Q: What does r2SCAN give for Zr2Ti3Rh in R-3m, #166?
A: The absorption of a small sphere in water (400 to 700 nm) is 13 μm²/μm³ and the absorption of a small sphere in water (700 to 1350 nm) is 4.1 μm²/μm³.

Task: estimate the r2SCAN result for TiPd5Al in P4/mmm, #123.
Answer: absorption of a small sphere in water (400 to 700 nm) 8.1 μm²/μm³ and absorption of a small sphere in water (700 to 1350 nm) 2.1 μm²/μm³

Q: What does r2SCAN give for La3Rh4Ge4 in I-43m, #217?
A: The absorption of a small sphere in water (400 to 700 nm) is 14 μm²/μm³ and the absorption of a small sphere in water (700 to 1350 nm) is 4.4 μm²/μm³.

Q: What does r2SCAN give for Sr2Ni3ZnGe4 in P-4m2, #115?
A: The absorption of a small sphere in water (400 to 700 nm) is 26 μm²/μm³ and the absorption of a small sphere in water (700 to 1350 nm) is 6.3 μm²/μm³.

Task: estimate the r2SCAN result for filled skutterudite BaPt4Ge12.
Answer: absorption of a small sphere in water (400 to 700 nm) 15 μm²/μm³ and absorption of a small sphere in water (700 to 1350 nm) 5.6 μm²/μm³

Q: What does r2SCAN give for Au8Al2Sn in C2/m, #12?
A: The absorption of a small sphere in water (400 to 700 nm) is 13 μm²/μm³ and the absorption of a small sphere in water (700 to 1350 nm) is 2.9 μm²/μm³.

Q: What does r2SCAN give for Sc4Ag2ZnGa in R-3m, #166?
A: The absorption of a small sphere in water (400 to 700 nm) is 20 μm²/μm³ and the absorption of a small sphere in water (700 to 1350 nm) is 9.8 μm²/μm³.

Q: What does r2SCAN give for Ru6GaAl5 in Immm, #71?
A: The absorption of a small sphere in water (400 to 700 nm) is 27 μm²/μm³ and the absorption of a small sphere in water (700 to 1350 nm) is 2.2 μm²/μm³.

Q: What does r2SCAN give for SrCaZn3 in Cmcm, #63?
A: The absorption of a small sphere in water (400 to 700 nm) is 40 μm²/μm³ and the absorption of a small sphere in water (700 to 1350 nm) is 4.9 μm²/μm³.

Q: What does r2SCAN give for antiperovskite Ti3AlN?
A: The absorption of a small sphere in water (400 to 700 nm) is 12 μm²/μm³ and the absorption of a small sphere in water (700 to 1350 nm) is 6.2 μm²/μm³.

Q: What does r2SCAN give for Nb7Mo5 in Cmmm, #65?
A: The absorption of a small sphere in water (400 to 700 nm) is 11 μm²/μm³ and the absorption of a small sphere in water (700 to 1350 nm) is 3.9 μm²/μm³.

Q: What does r2SCAN give for MgAu5Te in P4/mmm?
A: The absorption of a small sphere in water (400 to 700 nm) is 21 μm²/μm³ and the absorption of a small sphere in water (700 to 1350 nm) is 3.9 μm²/μm³.